{"compound": "HfRh2Pd", "space_group": "P4/mmm", "method": "DFT (PBEsol)", "average volume per atom [Å^3/atom]": 15.0}
{"compound": "ZnBe2I4Br2", "space_group": "P42/m", "method": "G0W0 with spin-orbit coupling", "theoretical E_gap [eV]": 5.42}
{"compound": "ZrCuSi2 (zirconium copper silicide)", "space_group": "P4/nmm", "method": "r2SCAN meta-GGA", "net transport spin polarization along the majority-spin direction [%]": 0.0, "min. plasma freq. over all directions [eV]": 3.38, "maximum plasma frequency over all directions [eV]": 4.58, "average ρλ product [10⁻¹⁶ Ω m²]": 15.9, "best-axis resistivity scaling figure of merit ρ0 × λ [10⁻¹⁶ Ω m²]": 13.7, "resistivity–mean free path product along the least favorable axis [10⁻¹⁶ Ω m²]": 23.4}
{"compound": "RbBaP (rubidium barium phosphide)", "space_group": "P6_3/mmc", "method": "r2SCAN+rVV10", "net magnetic moment μ [Bohr magnetons per atom]": 0.00}
{"compound": "Tl3InCl4 (thallium indium chloride)", "space_group": "Pmm2", "method": "r2SCAN, of the electrons alone", "Δn": 0.178, "index of refraction": 2.259}
{"compound": "NbO2F", "space_group": "P-6m2", "method": "r2SCAN meta-GGA", "enthalpy of formation [eV atom⁻¹]": -3.05}
{"compound": "Ba4Pt3Si (barium platinum silicide)", "space_group": "Amm2", "method": "r2SCAN meta-GGA", "enthalpy of formation [eV atom⁻¹]": -0.78}
{"compound": "SnTaSe2 (tin tantalum selenide)", "space_group": "P-6m2", "method": "DFT (PBE)", "ρ [g/cm3]": 7.90, "energy above the lowest-energy combination of other phases [meV per atom]": 11, "cohesive energy of the solid [eV atom⁻¹]": 4.76, "density of states at the Fermi level [per eV per atom]": 0.40}